DFT results

When tetragonal LaIrPdSb2 in No. 129 is calculated with DFT-PBEsol, the volume is 21.8 Å³/atom.

We ran PET-OMAD-S (machine-learned potential) on trigonal Ga5BP4Sb2 in No. 156 (remark: without LO-TO splitting) and found that its highest phonon wavenumber at q = 0 (without LO–TO splitting) is 559 cm^-1.

We ran PET-OMat-S (machine-learned potential) on rhombohedral BaLa2Fe in No. 166 and found that its formation energy per atom is 0.17 eV/atom.

When Ta3Ag2 in I4/mmm is calculated with DFT-r2SCAN, the ρ is 14.33 g cm⁻³, the nearest-neighbor distance averaged over all atoms is 2.813 Å, the cell length a is 3.360 Å, the unit cell dimension c is 15.57 Å and the mean bond length between the Ag site and its 14 nearest neighbours is 3.031 Å.

We ran DFT-PBEsol on TlLuTe2 in P63/mmc and found that its hole effective mass (harmonic mean over directions) is 0.214 m0.

We ran r2SCAN+D3(BJ) on monoclinic ordered Zr0.5Ti0.5Te2 in No. 10 (+1% uniaxial strain along [001]) and found that its volume is 29.0 Å³/atom.

When orthorhombic ordered In0.125Al0.875As in No. 25 is calculated with DFT-PBEsol (remark: doubtful), the electron effective mass m* is 0.35 m0.

We ran rev-vdW-DF2 on orthorhombic silicon monotelluride in No. 36 (-0.75% uniaxial strain along [001]) and found that its electron effective mass m* is 0.20 m0.